Computed values

| Crystal | Case | Functional | Remark | Result |
|---|---|---|---|---|
| dissociation of CO from adsorbed Rh(acac)(CO)₂, leaving Rh(acac)(CO)* and CO*, on Rh(211) with 7.9 O per nm² precovered | 1.78 nm² cell, acac: acetylacetonate | RPBE//rev-vdW-DF2 | the surface itself rearranges; the reactant is unbound in this method, so this means little | activation barrier from the adsorbed reactant 2.09 eV |
| the reaction Ni(CH2CHCH2)(Cp)* → Ni(CH2CHCH2)* + (Cp)* on Al/Ni-terminated NiAl(110) precovered with 4.3 C2H5 per nm² | 0.94 nm² cell | RPBE//rev-vdW-DF2 | the layer rearranges into a higher form than its reference, and a lower one may exist; a lower path, on which other bonds change too, may exist; a lower path may have been missed; only an estimate, as no saddle converged; the reactant is unbound in this method, so this means little | activation barrier from the adsorbed reactant 3.75 eV |
| reaction Ir(C2H4)2(Cp)* → Ir(cyclo[CCHCHCHCH])(C2H4)2* + H* on Ir(111) precovered with 5.6 CO per nm² | 1.61 nm² cell | r2SCAN+rVV10//rev-vdW-DF2 | the same calculation in rev-vdW-DF2 missed its lab check on clean surfaces' barriers | activation barrier from the adsorbed reactant 0.37 eV |
| the reaction Ru(CH2CHCHCH2)(PhEt)* → Ru(cyclo[C(CHCH3)CHCHCHCHCH])(CH2CHCHCH2)* + H* on Ru(0001) | PhEt: ethylbenzene | RPBE//rev-vdW-DF2 | a bond is so stretched that an adsorbate may be little more than its pieces; the barrier may be far too high, as the path may not begin at the reactant's lowest pose | activation barrier from the adsorbed reactant 0.89 eV |
| reaction AlH3(N(CH3)3)* → AlH3* + N(CH3)3* on Al-terminated RuAl(100) precovered with 1.9 chd per nm² | 1.61 nm² cell, chd: 1,3-cyclohexadiene | RPBE//rev-vdW-DF2 | only an estimate, as no saddle converged | activation barrier from the adsorbed reactant 0.45 eV; energy of the transition state relative to the gas-phase reactant -0.71 eV |
| CCCC(CF₃)O* → CCCC(CF₂)O* + F* on θ-CuAl₂(101) (Al/Cu-terminated) | - | r2SCAN+rVV10//rev-vdW-DF2 | the same calculation in rev-vdW-DF2 missed its lab check; the surface itself rearranges | activation barrier from the adsorbed reactant 0.49 eV |
| the reaction MoCp(CO)2* → Mo(CO)2* + (Cp)* on Mo(110) precovered with 11.4 O per nm² | 1.75 nm² cell | RPBE//rev-vdW-DF2 | the layer has a lower arrangement that the search missed; the barrier may be far too high, as the path may not begin at the reactant's lowest pose; the surface itself rearranges; the layer rearranges into a higher form than its reference, and a lower one may exist; the saddle is mainly another motion than the bond's breaking | activation barrier from the adsorbed reactant 3.01 eV |
| the reaction Co(iPr-amd)2* → Co(iPr-amd)* + iPr-amd* on Si-terminated CoSi2(111) precovered with 4.0 I per nm² | 1.49 nm² cell, iPr-amd: N,N'-diisopropylacetamidinate | r2SCAN+rVV10//rev-vdW-DF2 | the same calculation in rev-vdW-DF2 missed its lab check on clean surfaces' barriers; a lower path may have been missed; may be bound too weakly, as this method favours another spin | activation barrier from the adsorbed reactant 1.05 eV |